DFT results

At the HSE06 level, the (Al$_{In}$ + N$_{O}$) complex in bixbyite indium sesquioxide [No. 206] (charge 0, spin 1/2, on the In site with 6 O at a mean 2.18 Å, about C1 symmetry, nucleus: In with 5 O at 2.14 to 2.29 Å and 1 N at 2.22 Å, 2.22 Å from the atom with the most spin) (remark: the isotropic part lacks core polarization) shows an isotropic ¹¹⁵In hyperfine coupling a of -180 MHz and an axial ¹¹⁵In hyperfine coupling b (A∥ = a + 2b) of -3.49 MHz.
At the DD-PBE0 on HSE06 geometries level, Au$_{In}$ in indium(III) phosphide (charge +1, spin 3/2, about Td symmetry, nucleus: In with 4 P at 2.55 to 2.59 Å, 4.14 Å from the atom with the most spin, mean of 12 alike) (remark: the ground state is unsure; the isotropic part lacks core polarization) shows an isotropic ¹¹⁵In hyperfine coupling a of -13.5 MHz and an axial ¹¹⁵In hyperfine coupling b (A∥ = a + 2b) of 2.95 MHz.